DFT results

Q: What does r²SCAN give for Pt2NiIn (space group I4/mmm)?
A: The size of the spin moment per nickel atom with spin-orbit interaction included is 0.82 Bohr magnetons and the total m_s (with SOC) is 0.96 μB per formula unit.

Q: What does r²SCAN give for NdIr2Ge2 (space group P4/nmm, #129)?
A: The ε_1 at 633 nm is 0.64 and the ε_2 at 633 nm is 17.

Q: What does r²SCAN give for beta-Mg17Al12?
A: The volume-normalized absorption cross section of a small nanosphere in water (400–700 nm) is 5.2 μm²/μm³ and the volume-normalized absorption cross section of a small nanosphere in water (700–1350 nm) is 1.6 μm²/μm³.

Q: What does r²SCAN+rVV10 give for Ba4TeSe3 (space group Pmmm)?
A: The linear pressure coefficient of E_g is -49.3 meV/GPa, the computed band gap volume deformation potential is 1.88 eV, the computed a_V (lowest direct gap) is 1.88 eV and the hydrostatic bulk modulus is 38.1 GPa.

Task: estimate the r²SCAN+U result for Ba3TiMo2O9 (space group C2, #5).
Answer: average Bader charge of Ba 1.58 e, average Bader charge of Ti 2.35 e, average Bader charge of Mo 2.32 e and average Bader charge of O -1.30 e

Q: What does r²SCAN+rVV10 give for Sr2Si2Se5 (space group P21/c, #14)?
A: The 46 component of the elastic stiffness tensor in Voigt notation is -3.1 GPa.

Task: estimate the r²SCAN result for Y6PN2S3 (space group C2/m).
Answer: wavelength of the dip in R(λ) 520 nm and dip reflectivity R_dip 9 %

Task: estimate the r²SCAN shifted to the HSE06 gap result for Ba3Eu2Si2N6 (space group C2/c, #15).
Answer: refractive index for 589 nm light polarised parallel to the b-axis 1.73, refractive index at 48° from [001] at a wavelength of 589 nm 1.86 and n(589 nm) at 36° from the a axis 2.03